[Boltzmann equation in r2SCAN] GaGeO3 (space group P-31m): fraction of the phonon thermal conductivity carried by interband tunneling at 300 K (r2SCAN BTE) = 1.59 %, κL anisotropy (max/min) at 300 K from the r²SCAN phonon BTE = 1.49, κ_lat along the lowest-conductivity axis (T = 300 K, BTE, r²SCAN) = 20.09 W/m-K, mean phonon Γ/ω at 300 K (r2SCAN BTE) = 1.28 %, average lattice thermal conductivity at 300 K (r2SCAN) = 26.67 W/m-K
[Boltzmann equation in r2SCAN+rVV10] Sb2Te3 (space group R-3m): fraction of the phonon thermal conductivity carried by interband tunneling at 300 K (r2SCAN BTE) = 9.67 %, κL anisotropy (max/min) at 300 K from the r²SCAN phonon BTE = 2.84, smallest principal value of the lattice thermal conductivity tensor at 300 K from r²SCAN with van der Waals interactions = 0.722 W/m-K, mean fractional phonon linewidth ⟨Γ/ω⟩ at T = 300 K from vdW-corrected r²SCAN = 3.2 %, directionally averaged lattice thermal conductivity κL at 300 K from the r2SCAN phonon BTE = 1.61 W/m-K [measured: thermal conductivity = 0.04 W/(cm K) (300 K)]
[Boltzmann equation in r2SCAN] Cu2SiTe2Se (space group Cmc21): fraction of the phonon thermal conductivity carried by interband tunneling at 300 K (r2SCAN BTE) = 1.93 %, κL anisotropy (max/min) at 300 K from the r²SCAN phonon BTE = 1.07, κ_lat along the lowest-conductivity axis (T = 300 K, BTE, r²SCAN) = 4.79 W/m-K, mean phonon Γ/ω (r2SCAN, 300 K) = 1.5 %, directionally averaged lattice thermal conductivity κL at 300 K from the r2SCAN phonon BTE = 4.95 W/m-K
[Boltzmann equation in r2SCAN] RhHf3O (space group Cmcm): fraction of the phonon thermal conductivity carried by interband tunneling at 300 K (r2SCAN BTE) = 4.44 %, mean phonon Γ/ω at 300 K (r2SCAN BTE) = 2.24 %
[Boltzmann equation in r2SCAN] wolframite-type GaTaO4 (space group P2/c): fraction of the phonon thermal conductivity carried by interband tunneling at 300 K (r2SCAN BTE) = 4.80 %, κL anisotropy (max/min) at 300 K from the r²SCAN phonon BTE = 1.68, κ_lat along the lowest-conductivity axis (T = 300 K, r²SCAN) = 6.99 W/m-K, mean phonon Γ/ω at 300 K (r2SCAN BTE) = 1.84 %, directionally averaged lattice thermal conductivity κL at 300 K from the r2SCAN phonon BTE = 9.59 W/m-K
[Boltzmann equation in r2SCAN] V2SiO5 (space group I41/amd): fraction of the phonon thermal conductivity carried by interband tunneling at 300 K (r2SCAN BTE) = 9.40 %, mean phonon Γ/ω at 300 K (r2SCAN BTE) = 2.11 %
[Boltzmann equation in r2SCAN] Mg2Si (dimagnesium silicide) (space group Fm-3m): fraction of the phonon thermal conductivity carried by interband tunneling at 300 K (r2SCAN BTE) = 1.00 %, κL anisotropy (max/min) at 300 K from the r²SCAN phonon BTE = 1.00, κ_lat along the lowest-conductivity axis (T = 300 K, BTE, r²SCAN) = 12.44 W/m-K, mean phonon Γ/ω at 300 K (r2SCAN BTE) = 1.40 %, average lattice thermal conductivity at 300 K (r2SCAN) = 12.4 W/m-K [measured: thermal conductivity = 7.9 W/(m K) (298 K, lattice part)]
[Boltzmann equation in r2SCAN] chalcopyrite magnesium germanium diphosphide: fraction of the phonon thermal conductivity carried by interband tunneling at 300 K (r2SCAN BTE) = 0.93 %, lattice thermal conductivity anisotropy κ_max/κ_min at 300 K (r2SCAN) = 1.15, κ_lat along the lowest-conductivity axis (T = 300 K, r²SCAN) = 22.57 W/m-K, mean phonon Γ/ω (r2SCAN, 300 K) = 0.7 %, directionally averaged lattice thermal conductivity κL at 300 K from the r2SCAN phonon BTE = 23.66 W/m-K
[Boltzmann equation in r2SCAN+rVV10] InBiTe (space group Pnma): fraction of the phonon thermal conductivity carried by interband tunneling at 300 K (r2SCAN BTE) = 1.76 %, κL anisotropy (max/min) at 300 K from the r²SCAN phonon BTE = 3.66, κ_lat along the lowest-conductivity axis (T = 300 K, BTE, r²SCAN) = 1.15 W/m-K, mean phonon Γ/ω at 300 K (r2SCAN BTE) = 1.03 %, r²SCAN+rVV10 κl,avg at T = 300 K = 2.4 W/m-K
[Boltzmann equation in r2SCAN] Al2Sr2O5 (space group Pbca): fraction of the phonon thermal conductivity carried by interband tunneling at 300 K (r2SCAN BTE) = 18.66 %, mean phonon Γ/ω (r2SCAN, 300 K) = 2.4 %
[Boltzmann equation in r2SCAN+rVV10] LuBiTe3 (space group R3m): fraction of the phonon thermal conductivity carried by interband tunneling at 300 K (r2SCAN BTE) = 2.00 %, κL,max/κL,min (r2SCAN+vdW, 300 K) = 3.19, κ_lat along the lowest-conductivity axis (T = 300 K, BTE, r²SCAN) = 0.90 W/m-K, mean fractional phonon linewidth ⟨Γ/ω⟩ at T = 300 K from vdW-corrected r²SCAN = 1.5 %, directionally averaged lattice thermal conductivity κL at 300 K from the r2SCAN phonon BTE = 2.21 W/m-K
[Boltzmann equation in r2SCAN+rVV10] Cd3HgTe4 (space group P-43m): fraction of the phonon thermal conductivity carried by interband tunneling at 300 K (r2SCAN BTE) = 7.79 %, κL anisotropy (max/min) at 300 K from the r²SCAN phonon BTE = 1.00, κ_lat along the lowest-conductivity axis (T = 300 K, BTE, r²SCAN) = 1.25 W/m-K, mean phonon Γ/ω at 300 K (r2SCAN BTE) = 4.11 %, directionally averaged lattice thermal conductivity κL at 300 K from the r2SCAN phonon BTE = 1.25 W/m-K
[Boltzmann equation in r2SCAN] ferroelectric lithium metatantalate (space group R3c): fraction of the phonon thermal conductivity carried by interband tunneling at 300 K (r2SCAN BTE) = 6.00 %, κL anisotropy (max/min) at 300 K from the r²SCAN phonon BTE = 1.39, κ_lat along the lowest-conductivity axis (T = 300 K, BTE, r²SCAN) = 5.95 W/m-K, mean phonon Γ/ω at 300 K (r2SCAN BTE) = 2.60 %, average lattice thermal conductivity at 300 K (r2SCAN) = 6.73 W/m-K [measured: thermal conductivity = 4.2 W/(m K) (single crystal)]
[Boltzmann equation in r2SCAN+rVV10] HgCd4Te5 (space group R3m): fraction of the phonon thermal conductivity carried by interband tunneling at 300 K (r2SCAN BTE) = 8.47 %, κL anisotropy (max/min) at 300 K from the r²SCAN phonon BTE = 1.48, κ_lat along the lowest-conductivity axis (T = 300 K, BTE, r²SCAN) = 0.99 W/m-K, mean phonon Γ/ω at 300 K (r2SCAN BTE) = 4.67 %, r²SCAN+rVV10 κl,avg at T = 300 K = 1.3 W/m-K
[Boltzmann equation in r2SCAN] Ti2SrO5 (space group C2): fraction of the phonon thermal conductivity carried by interband tunneling at 300 K (r2SCAN BTE) = 45.99 %, κL anisotropy (max/min) at 300 K from the r²SCAN phonon BTE = 1.71, κ_lat along the lowest-conductivity axis (T = 300 K, BTE, r²SCAN) = 1.49 W/m-K, mean phonon Γ/ω at 300 K (r2SCAN BTE) = 5.53 %, average lattice thermal conductivity at 300 K (r2SCAN) = 1.93 W/m-K
[Boltzmann equation in r2SCAN] SnZn2GeSb4 (space group I-4): fraction of the phonon thermal conductivity carried by interband tunneling at 300 K (r2SCAN BTE) = 0.70 %, κL anisotropy (max/min) at 300 K from the r²SCAN phonon BTE = 1.00, κ_lat along the lowest-conductivity axis (T = 300 K, BTE, r²SCAN) = 12.81 W/m-K, mean phonon Γ/ω at 300 K (r2SCAN BTE) = 0.76 %, directionally averaged lattice thermal conductivity κL at 300 K from the r2SCAN phonon BTE = 12.84 W/m-K
[Boltzmann equation in r2SCAN+rVV10] MgHg2Cd2Te5 (space group I-4m2): fraction of the phonon thermal conductivity carried by interband tunneling at 300 K (r2SCAN BTE) = 13.60 %, κL anisotropy (max/min) at 300 K from the r²SCAN phonon BTE = 1.50, κ_lat along the lowest-conductivity axis (T = 300 K, BTE, r²SCAN) = 0.50 W/m-K, mean phonon Γ/ω at 300 K (r2SCAN BTE) = 5.80 %, r²SCAN+rVV10 κl,avg at T = 300 K = 0.662 W/m-K
[Boltzmann equation in r2SCAN] La2O2Te (space group I4/mmm): fraction of the phonon thermal conductivity carried by interband tunneling at 300 K (r2SCAN BTE) = 1.47 %, κL anisotropy (max/min) at 300 K from the r²SCAN phonon BTE = 2.45, κ_lat along the lowest-conductivity axis (T = 300 K, r²SCAN) = 3.93 W/m-K, mean phonon Γ/ω at 300 K (r2SCAN BTE) = 1.64 %, directionally averaged lattice thermal conductivity κL at 300 K from the r2SCAN phonon BTE = 7.73 W/m-K
[Boltzmann equation in r2SCAN] half-Heusler TiFeTe: fraction of the phonon thermal conductivity carried by interband tunneling at 300 K (r2SCAN BTE) = 0.48 %, κL anisotropy (max/min) at 300 K from the r²SCAN phonon BTE = 1.00, κ_lat along the lowest-conductivity axis (T = 300 K, BTE, r²SCAN) = 24.17 W/m-K, mean phonon Γ/ω at 300 K (r2SCAN BTE) = 0.42 %, average lattice thermal conductivity at 300 K (r2SCAN) = 24.17 W/m-K
[Boltzmann equation in r2SCAN+rVV10] dehydroxylated pyrophyllite (Al2Si4O11) (space group P-1): fraction of the phonon thermal conductivity carried by interband tunneling at 300 K (r2SCAN BTE) = 7.58 %, κL anisotropy (max/min) at 300 K from the r²SCAN phonon BTE = 7.75, κ_lat along the lowest-conductivity axis (T = 300 K, BTE, r²SCAN) = 1.56 W/m-K, mean phonon Γ/ω at 300 K (r2SCAN BTE) = 2.48 %, r²SCAN+rVV10 κl,avg at T = 300 K = 7.7 W/m-K
[Boltzmann equation in r2SCAN] BeHgS2 (space group I-42d): fraction of the phonon thermal conductivity carried by interband tunneling at 300 K (r2SCAN BTE) = 9.57 %, κL anisotropy (max/min) at 300 K from the r²SCAN phonon BTE = 1.19, κ_lat along the lowest-conductivity axis (T = 300 K, BTE, r²SCAN) = 1.80 W/m-K, mean phonon Γ/ω at 300 K (r2SCAN BTE) = 3.03 %, average lattice thermal conductivity at 300 K (r2SCAN) = 2 W/m-K
[Boltzmann equation in r2SCAN] RaGe6N8 (space group Imm2): fraction of the phonon thermal conductivity carried by interband tunneling at 300 K (r2SCAN BTE) = 2.31 %, mean phonon Γ/ω at 300 K (r2SCAN BTE) = 0.78 %, average lattice thermal conductivity at 300 K (r2SCAN) = 10.6 W/m-K
[Boltzmann equation in r2SCAN+rVV10] ZnMnAl4Se8 (space group P-4): fraction of the phonon thermal conductivity carried by interband tunneling at 300 K (r2SCAN BTE) = 1.00 %, mean phonon Γ/ω at 300 K (r2SCAN BTE) = 0.80 %
[Boltzmann equation in r2SCAN+rVV10] ZB indium(III) arsenide: fraction of the phonon thermal conductivity carried by interband tunneling at 300 K (r2SCAN BTE) = 0.84 %, κL anisotropy (max/min) at 300 K from the r²SCAN phonon BTE = 1.00, κ_lat along the lowest-conductivity axis (T = 300 K, BTE, r²SCAN) = 26.83 W/m-K, mean phonon Γ/ω at 300 K (r2SCAN BTE) = 0.96 %, directionally averaged lattice thermal conductivity κL at 300 K from the r2SCAN phonon BTE = 26.83 W/m-K, average lattice thermal conductivity at 300 K for a grain size of 20 nm (r2SCAN+rVV10) = 3.47 W/m-K [measured: thermal conductivity = 0.27 W/(cm K) (zincblende)]
[Boltzmann equation in r2SCAN] Al2Os (space group I4/mmm): fraction of the phonon thermal conductivity carried by interband tunneling at 300 K (r2SCAN BTE) = 0.41 %, κL anisotropy (max/min) at 300 K from the r²SCAN phonon BTE = 1.03, κ_lat along the lowest-conductivity axis (T = 300 K, BTE, r²SCAN) = 22.79 W/m-K, mean phonon Γ/ω at 300 K (r2SCAN BTE) = 0.79 %, average lattice thermal conductivity at 300 K (r2SCAN) = 23.2 W/m-K
[Boltzmann equation in r2SCAN] Al4Y2Sr6O15 (space group C2): fraction of the phonon thermal conductivity carried by interband tunneling at 300 K (r2SCAN BTE) = 56.18 %, κL anisotropy (max/min) at 300 K from the r²SCAN phonon BTE = 1.20, κ_lat along the lowest-conductivity axis (T = 300 K, BTE, r²SCAN) = 1.07 W/m-K, mean phonon Γ/ω at 300 K (r2SCAN BTE) = 6.53 %, average lattice thermal conductivity at 300 K (r2SCAN) = 1.14 W/m-K
[Boltzmann equation in r2SCAN] Li4TiO4 (lithium orthotitanate) (space group Cmcm): fraction of the phonon thermal conductivity carried by interband tunneling at 300 K (r2SCAN BTE) = 7.13 %, κL anisotropy (max/min) at 300 K from the r²SCAN phonon BTE = 1.46, κ_lat along the lowest-conductivity axis (T = 300 K, r²SCAN) = 8.30 W/m-K, mean phonon Γ/ω at 300 K (r2SCAN BTE) = 2.09 %, directionally averaged lattice thermal conductivity κL at 300 K from the r2SCAN phonon BTE = 10.03 W/m-K
[Boltzmann equation in r2SCAN] KH (space group Fm-3m): fraction of the phonon thermal conductivity carried by interband tunneling at 300 K (r2SCAN BTE) = 1.28 %, κL anisotropy (max/min) at 300 K from the r²SCAN phonon BTE = 1.00, κ_lat along the lowest-conductivity axis (T = 300 K, BTE, r²SCAN) = 7.88 W/m-K, mean phonon Γ/ω at 300 K (r2SCAN BTE) = 5.12 %, directionally averaged lattice thermal conductivity κL at 300 K from the r2SCAN phonon BTE = 7.88 W/m-K
[Boltzmann equation in r2SCAN+rVV10] chalcopyrite AgGaSe2 (space group I-42d): fraction of the phonon thermal conductivity carried by interband tunneling at 300 K (r2SCAN BTE) = 20.00 %, κL anisotropy (max/min) at 300 K from the r²SCAN phonon BTE = 1.13, κ_lat along the lowest-conductivity axis (T = 300 K, BTE, r²SCAN) = 0.62 W/m-K, mean phonon Γ/ω at 300 K (r2SCAN BTE) = 5.60 %, r²SCAN+rVV10 κl,avg at T = 300 K = 0.67 W/m-K [measured: thermal conductivity = 1 W/(m K) (chalcopyrite)]
[Boltzmann equation in r2SCAN] Sc2SeO6 (space group P212121): fraction of the phonon thermal conductivity carried by interband tunneling at 300 K (r2SCAN BTE) = 13.57 %, κL anisotropy (max/min) at 300 K from the r²SCAN phonon BTE = 1.26, κ_lat along the lowest-conductivity axis (T = 300 K, r²SCAN) = 3.57 W/m-K, mean phonon Γ/ω at 300 K (r2SCAN BTE) = 1.86 %, directionally averaged lattice thermal conductivity κL at 300 K from the r2SCAN phonon BTE = 4.00 W/m-K
[Boltzmann equation in r2SCAN] Ti2Ca3O7 (space group Cmc21): fraction of the phonon thermal conductivity carried by interband tunneling at 300 K (r2SCAN BTE) = 31.96 %, κL anisotropy (max/min) at 300 K from the r²SCAN phonon BTE = 1.09, κ_lat along the lowest-conductivity axis (T = 300 K, BTE, r²SCAN) = 3.32 W/m-K, mean phonon Γ/ω at 300 K (r2SCAN BTE) = 3.78 %, directionally averaged lattice thermal conductivity κL at 300 K from the r2SCAN phonon BTE = 3.50 W/m-K, average lattice thermal conductivity at 300 K for a grain size of 20 nm (r2SCAN) = 2.41 W/m-K
[Boltzmann equation in r2SCAN+rVV10] Mg3HgTe4 (space group P-43m): fraction of the phonon thermal conductivity carried by interband tunneling at 300 K (r2SCAN BTE) = 3.84 %, κL anisotropy (max/min) at 300 K from the r²SCAN phonon BTE = 1.00, smallest principal value of the lattice thermal conductivity tensor at 300 K from r²SCAN with van der Waals interactions = 2.26 W/m-K, mean phonon Γ/ω at 300 K (r2SCAN BTE) = 1.91 %, directionally averaged lattice thermal conductivity κL at 300 K from the r2SCAN phonon BTE = 2.26 W/m-K